Computed values

We ran RPBE + Boltzmann transport on CaAu2 in No. 74 (remark: the same calculation in r2SCAN missed its lab check) and found that its electron mean free path in the a direction at 295 K, as the ρλ product over the electron-phonon resistivity is 11.1 nm, its phonon-limited electron mean free path at 295 K along the b axis, calculated as ρλ divided by the phonon-limited resistivity is 9.55 nm, its c-axis electron mean free path at 295 K, ρλ/ρph is 10.3 nm, its current-weighted electron MFP along a at 295 K is 11.8 nm, its electron mean free path along [010], weighted by contribution to the current, at 295 K is 10.2 nm and its current-weighted electron mean free path along the c axis at 295 K is 10.8 nm. We ran PBEsol + Boltzmann transport on CoPtO2 delafossite (remark: the same calculation in r2SCAN missed its lab check; may not be converged) and found that its electron mean free path in the a direction at 295 K, as the ρλ product over the electron-phonon resistivity is 53.8 nm, its c-axis electron mean free path at 295 K, ρλ/ρph is 28.8 nm, its current-weighted electron MFP along a at 295 K is 56.6 nm and its current-weighted electron mean free path along the c axis at 295 K is 43.5 nm. When C14 YOs2 in P63/mmc is calculated with r2SCAN + SOC + Boltzmann transport (remark: the same calculation in r2SCAN missed its lab check; the phonons aren't converged; the lattice has imaginary phonons at 295 K in one or more functionals; the mean free path is too short for Boltzmann transport to be reliable), the electron mean free path in the a direction at 295 K, as the ρλ product over the electron-phonon resistivity is 1.06 nm, the c-axis electron mean free path at 295 K, ρλ/ρph is 1.02 nm, the current-weighted electron MFP along a at 295 K is 1.21 nm and the current-weighted electron mean free path along the c axis at 295 K is 1.13 nm.